First-principles data

Task: estimate the r²SCAN+rVV10 with HSE06 band edges result for the 2D heterostructure W$_{0.5}$Mo$_{0.5}$S$_{2}$/MoTe$_{2}$ (remark: this method failed a lab check: barrier for holes).
Answer: hole barrier from the lower sheet into the upper 0.924 eV

Q: What does r²SCAN+rVV10 with HSE06 band edges give for the HoMg (110) [Pm$\bar{3}$m]/PdS (101) [P4$_{2}$/m] interface (remark: this method failed a lab check: a barrier's change between two metals on one substrate; 4f levels left out)?
A: The electron barrier is -0.21 eV and the hole barrier is 1.09 eV.

Q: What does r²SCAN with HSE06 band edges give for the a-HfO$_{2}$/Ba$_{3}$Ir interface (remark: a learned potential made the glass; doubtful)?
A: The hole barrier is 4.661 eV.

Task: estimate the r²SCAN+rVV10 result for a TaC (100) [Fm$\bar{3}$m]/Fe (100) [Im$\bar{3}$m] junction.
Answer: work of separation 2.89 J/m², shortest distance across 2.00 Å and contact potential -0.10 eV

Q: What does DFT-r2SCAN give for MoSi2 on Si(001), with segregated Al?
A: The interface energy is 1.67 J/m².

Q: What does r²SCAN+rVV10 give for a TiC (100) [Fm$\bar{3}$m]/ScAlN$_{2}$ (100) [Pmc2$_{1}$] [wurtzite (11-20)] junction (remark: this method failed a lab check: work of separation)?
A: The work of separation is 1.79 J/m².

Q: What does HSE06 with r²SCAN's spin-orbit shift give for GaSe on GaGeTe?
A: The calculated lower sheet's gap is 1.585 eV and the calculated upper sheet's gap is 2.983 eV.

Q: What does r²SCAN with HSE06 band edges give for crystalline Ti3AlN4 on amorphous HfO2 (remark: a learned potential made the glass; doubtful)?
A: The hole barrier is 4.429 eV.

Q: What does r²SCAN+rVV10 give for an AlB$_{2}$ (10$\bar{1}$2) [P6/mmm]/GaSb (110) [F$\bar{4}$3m] junction?
A: The shortest distance across is 2.25 Å and the interface dipole is 0.85 eV.

Task: estimate the r²SCAN+rVV10 result for the Sc$_{2}$Si$_{2}$O$_{7}$ (111)/Pd (111) interface (remark: this method failed a lab check: a work of adhesion's change between two substrates).
Answer: work of separation 0.96 J/m², work of adhesion (at most twice the metal's surface energy) 0.96 J/m² and contact angle 120 degrees

Task: estimate the r²SCAN+rVV10 with HSE06 band edges result for Pt$_{3}$Sn (111)/monolayer HfSe$_{2}$ (remark: this method failed a lab check: a barrier's change between two contacts, against spectra).
Answer: electron barrier 0.307 eV and hole barrier 0.829 eV

Task: estimate the r²SCAN+rVV10 with HSE06 band edges result for SrMg$_{2}$Sb$_{2}$ (10$\bar{1}$1) [P$\bar{3}$m1] grown on BeSiN$_{2}$ (100) [Pna2$_{1}$].
Answer: valence offset (film less substrate) 2.57 eV and conduction offset (film less substrate) -2.64 eV

Q: What does r²SCAN+rVV10 with HSE06 band edges give for the NbAu$_{2}$ (11$\bar{2}$0) [P6/mmm]/Cu$_{2}$CdSiTe$_{4}$ (001) [I$\bar{4}$2m] interface (remark: this method failed a lab check: a barrier's change between two metals on one substrate)?
A: The electron barrier is 0.64 eV and the hole barrier is 0.50 eV.

Q: What does DFT-r2SCAN give for ScPt$_{3}$/β-Ga$_{2}$O$_{3}$ (100)?
A: The interface energy is 0.57 J/m².

Q: What does r²SCAN with HSE06 band edges give for the a-Al$_{2}$O$_{3}$/largely disordered TaY interface, with 7 interfacial O atoms per nm² (remark: a learned potential made the glass; doubtful)?
A: The hole barrier is 5.275 eV.

Task: estimate the r²SCAN+rVV10 result for Pm-3m YMg(110) on P-3m1 Ge2Sb2Te5(0001).
Answer: shortest distance across 2.62 Å and interface dipole -0.46 eV

Task: estimate the r²SCAN+rVV10 with HSE06 band edges result for MgMoN$_{2}$ (10$\bar{1}$2) [P6$_{3}$/mmc] grown on PbZrO$_{3}$ (001) [Pbam].
Answer: valence offset (film less substrate) 2.39 eV and conduction offset (film less substrate) 0.14 eV

Task: estimate the r²SCAN+rVV10 result for a Ni$_{2}$Ge (100) [Pnma]/ZrSe$_{3}$ (001) [P2$_{1}$/m] junction.
Answer: shortest distance across 2.28 Å and interface dipole -0.13 eV

Q: What does r²SCAN+rVV10 give for the 2D heterostructure WSeS/PtSe$_{2}$?
A: The binding energy is 16.03 meV/Å², the spacing is 3.398 Å and the interface dipole is -0.009 eV.

Task: estimate the r²SCAN+rVV10 result for a VNi$_{3}$ (001) [I4/mmm]/Ba$_{4}$Sb$_{2}$O (001) [I4/mmm] junction.
Answer: shortest distance across 2.46 Å and interface dipole 2.24 eV

Task: estimate the r²SCAN+rVV10 result for a TiC (100) [Fm$\bar{3}$m]/LiRhO$_{2}$ (0001) [R$\bar{3}$m] junction.
Answer: shortest distance across 2.10 Å and interface dipole 1.98 eV

Q: What does HSE06 + spin-orbit coupling give for GaAs0.8125Sb0.1875/In0.375Ga0.625As0.3125P0.6875 on GaAs(001)?
A: The electron barrier from the first layer into the second is 0.058 eV, the hole barrier from the first layer into the second is 0.564 eV, the calculated first layer's gap is 0.989 eV and the calculated second layer's gap is 1.611 eV.

Q: What does DFT-r2SCAN give for the a-HfO$_{2}$/crystalline Hf$_{3}$TaC$_{4}$ interface, with 7 interfacial O atoms per nm² (remark: a learned potential made the glass)?
A: The work function of the parted electrode is 5.085 eV.

Q: What does DFT-HSE06 give for AlInAs$_{2}$ (100) [P$\bar{4}$m2] [zincblende (110)] grown on InGaP$_{2}$ (100) [P$\bar{4}$m2] [zincblende (110)] (remark: not checked against measurements)?
A: The valence offset (film less substrate) is 0.31 eV and the conduction offset (film less substrate) is -0.07 eV.

Task: estimate the r²SCAN with HSE06 band edges result for YIn$_{3}$/Ge (110) (remark: this method failed its lab check).
Answer: electron barrier 0.51 eV and hole barrier 0.14 eV

Q: What does r²SCAN+rVV10 give for a La$_{2}$Si$_{2}$O$_{7}$ (001) [P2$_{1}$/c]/RuO$_{2}$ (101) [P4$_{2}$/mnm] junction (remark: an idealized interface; this method failed its lab check)?
A: The inverse interface capacitance with frozen ions is 6.3 m²/F and the added equivalent oxide thickness with frozen ions is 2.2 Å.

Task: estimate the r²SCAN+rVV10 with HSE06 band edges result for Te (10$\bar{1}$0) [P3$_{1}$21] grown on AlF$_{3}$ (11$\bar{2}$0) [R$\bar{3}$c].
Answer: valence offset (film less substrate) 9.12 eV and conduction offset (film less substrate) -1.22 eV

Task: estimate the DFT-HSE06 result for Co in place of Ti at the interface of TiC(111) on 4H-SiC(0001) (3.05×10¹⁴ per cm²) (remark: a lone dopant may differ; an idealized interface; the same calculation in r2SCAN failed its lab check on Si and Ge).
Answer: energy relative to the main interface site (in place of Ti, in the first atomic layer of TiC) 0.00 eV and energy relative to the main interface site (in place of Ti, in the interior of TiC) 1.82 eV

Task: estimate the DFT-r2SCAN result for Ti$_{3}$AlC$_{2}$/AlGaN$_{2}$ (000$\bar{1}$).
Answer: interface energy -2.17 J/m²

Q: What does r²SCAN with HSE06 band edges give for crystalline Zr3TaN4 on amorphous ZrO2 with 2 O/nm² between them (remark: a learned potential made the glass; doubtful)?
A: The hole barrier is 4.062 eV.

Q: What does DFT-r2SCAN give for RhSi/Si (111), with segregated As?
A: The interface energy is 0.93 J/m².

Task: estimate the r²SCAN+rVV10 result for an YSi (010) [Cmcm]/TbZn (111) [Pm$\bar{3}$m] junction.
Answer: work of separation 2.04 J/m², shortest distance across 2.51 Å and contact potential -1.25 eV